Computed values

We ran DFT (PBEsol) on a niobium dopant on a germanium site in rutile germanium dioxide (1/8 substitution) and found that its substitution energy E_sub is -1.81 eV. When a calcium dopant on a potassium site in KCuBi₂S₄ (space group P2₁) (1/4 substitution) is calculated with DFT (PBEsol) (remark: doubtful), the substitution energy E_sub is -0.78 eV. When a selenium dopant on a carbon site (next to 6 Ta) in Ta₂Nb₃C₂N₃ (space group P3m1) (1/8 substitution) is calculated with rev-vdW-DF2 (remark: doubtful: it includes the strain energy of another functional's geometry), the substitution energy E_sub is 2.08 eV. When an arsenic dopant on a phosphorus site in SrFe₂P₄ (space group I4/mmm) (1/16 substitution) is calculated with r2SCAN meta-GGA, the substitution energy E_sub is 0.69 eV. We ran PET-OMAD-S (machine-learned potential) on an iridium dopant on a silver site in L12 Pt₃Ag (1/8 substitution) and found that its substitution energy E_sub is 0.03 eV. We ran r²SCAN+SOC on V substituting for Ta (site 1 of 2) in HfTa3C4 (space group I4/mmm) (1 in 12) (remark: doubtful: it includes the strain energy of another functional's geometry) and found that its substitution energy E_sub is 0.66 eV. When a sulfur dopant on an oxygen site (site 1 of 2) in Ca₂ZrPbO₆ (space group R3) (1/24 substitution) is calculated with HSE06 hybrid DFT, the substitution energy E_sub is 3.47 eV. When an indium dopant on a tin site in IrSn₂ (space group Fm3̄m) (1/16 substitution) is calculated with HSE06 hybrid DFT, the substitution energy E_sub is 0.14 eV. We ran DFT-LDA on a silver dopant on an aluminum site in AlB₂ (aluminum diboride) (space group P6/mmm) (1/24 substitution) (remark: doubtful: it includes the strain energy of another functional's geometry) and found that its substitution energy E_sub is 2.06 eV. We ran DFT (PBEsol) on a phosphorus dopant on an oxygen site (site 3 of 4) in Ba₂ZnO₃ (space group C2/c) (1/12 substitution) and found that its substitution energy E_sub is 5.11 eV. We ran HSE06 hybrid DFT on a germanium dopant on a phosphorus site (site 1 of 6) in InAlP₂ (space group Cm) (1/18 substitution) (remark: doubtful) and found that its substitution energy E_sub is 2.16 eV. We ran DFT-LDA on Sn substituting for Ta in MgTa2O6 (space group P42/mnm) (1 in 8) (remark: doubtful: it includes the strain energy of another functional's geometry) and found that its substitution energy E_sub is 6.94 eV. When a chlorine dopant on a selenium site in Mg₂SeTe (space group R3m) (1/16 substitution) is calculated with r²SCAN+rVV10 (remark: doubtful: it includes the strain energy of another functional's geometry), the substitution energy E_sub is 1.35 eV. When Sb substituting for V in 1T-VS2 (space group P-3m1) (1 in 9) is calculated with DFT-LDA (remark: doubtful: it includes the strain energy of another functional's geometry), the substitution energy E_sub is 3.39 eV. When a silver dopant on a zinc site in CaAu₂Zn₂Ga₂ (space group R3̄m) (1/8 substitution) is calculated with DFT (PBEsol), the substitution energy E_sub is 0.04 eV. We ran HSE06 hybrid DFT on a chlorine dopant on a sulfur site (next to 2 Cd and 2 Zn) in Cd₃Zn₃S₂Se₄ (space group Pm) (1/4 substitution) (remark: doubtful: it includes the strain energy of another functional's geometry) and found that its substitution energy E_sub is 1.24 eV. We ran DFT (PBEsol) on a germanium dopant on an indium site in Sc₂InSe (space group R3̄m) (1/7 substitution) and found that its substitution energy E_sub is -0.54 eV. We ran DFT-LDA on a germanium dopant on an arsenic site (next to 2 Al and 2 In) in In₄AlPAs₄ (space group I4̄m2) (1/12 substitution) (remark: doubtful: it includes the strain energy of another functional's geometry) and found that its substitution energy E_sub is 1.45 eV. When a boron dopant on a zinc site in ZnAlPS (space group R3m) (1/16 substitution) is calculated with DFT (PBEsol) (remark: doubtful), the substitution energy E_sub is 3.13 eV. We ran r2SCAN meta-GGA on a substitutional antimony dopant in Al (aluminum) (space group I4/mmm) (1/36 substitution) and found that its substitution energy E_sub is 1.27 eV. When Sn substituting for In (site 3 of 6) in In6AlAs4Sb3 (space group Cm) (1 in 18) is calculated with r2SCAN meta-GGA (remark: doubtful), the substitution energy E_sub is 0.93 eV. When an yttrium dopant on a lanthanum site (15-fold site) in La₄Pd₂Sn₅ (space group C2/m) (1/12 substitution) is calculated with HSE06 hybrid DFT, the substitution energy E_sub is 0.36 eV. We ran HSE06 hybrid DFT on an aluminum dopant on a germanium site (site 1 of 5) in Sn₅Ge₅Si₂ (space group P3m1) (1/15 substitution) (remark: doubtful) and found that its substitution energy E_sub is 0.10 eV. When a tin dopant on an aluminum site (13-fold site) in IrAl₂ (space group P31m) (1/36 substitution) is calculated with r2SCAN meta-GGA, the substitution energy E_sub is 1.55 eV. We ran HSE06 hybrid DFT on a bismuth dopant on a zinc site in kesterite CZTS (1/4 substitution) (remark: doubtful: it includes the strain energy of another functional's geometry) and found that its substitution energy E_sub is 3.56 eV. We ran vdW-DF2 on a strontium dopant on an yttrium site in YAg₂Si₂ (space group I4/mmm) (1/5 substitution) (remark: doubtful: it includes the strain energy of another functional's geometry) and found that its substitution energy E_sub is -0.19 eV. We ran HSE06 hybrid DFT on Be substituting for Si in Ti3C2Si (space group P63/mmc) (1 in 8) and found that its substitution energy E_sub is 1.25 eV. When a lithium dopant on a gallium site in V₂GaC (space group P6₃/mmc) (1/8 substitution) is calculated with DFT (PBEsol), the substitution energy E_sub is 1.24 eV. We ran HSE06 hybrid DFT on a lead dopant on an aluminum site in CuZn₂AlTe₄ (space group I4̄2m) (1/5 substitution) and found that its substitution energy E_sub is 1.74 eV. When a gallium dopant on a tin site in La₃Sn₄Bi (space group I4/mcm) (1/16 substitution) is calculated with PET-MAD-S 1.6 (machine-learned potential), the substitution energy E_sub is 0.13 eV. When a titanium dopant on a vanadium site (next to 3 F and 3 O) in V₄O₃F₅ (space group Imm2) (1/12 substitution) is calculated with HSE06 hybrid DFT, the substitution energy E_sub is -1.00 eV. When a ruthenium dopant on a magnesium site (4-fold site) in Mg₂SiO₄ (magnesium orthosilicate) (space group Cmc2₁) (1/12 substitution) is calculated with r2SCAN meta-GGA, the substitution energy E_sub is 6.38 eV.